DFT results

Q: What does DFT (r2SCAN) give for K4Hf5O12 (P-3m1)?
A: The electron band mass is 1.30 m₀.

Q: What does r2SCAN+rVV10 give for SrPa₂S₆ (P3̄1m)?
A: The electron band mass is 8.90 m₀.

Q: What does r2SCAN+U+rVV10 give for RbCo₂SnCl₈ (R3̄)?
A: The electron band mass is 2.00 m₀.

Task: estimate the DFT (r2SCAN) result for lanthanum tungsten nitride (LaWN₃) (Ama2).
Answer: electron band mass 0.48 m₀

Task: estimate the DFT (r2SCAN) result for Ba₄FeGa₂S₆F₄ (Pnma).
Answer: electron band mass 7.30 m₀

Task: estimate the r2SCAN+rVV10 result for C₁₀H₁₂Cl₂N₂Si (C2/c).
Answer: electron band mass 12.00 m₀

Q: What does DFT (r2SCAN) give for Cs2KCdF5 (Immm)?
A: The electron band mass is 0.50 m₀.

Q: What does r2SCAN+rVV10 give for C12H15ClFN (P21)?
A: The electron band mass is 3.60 m₀.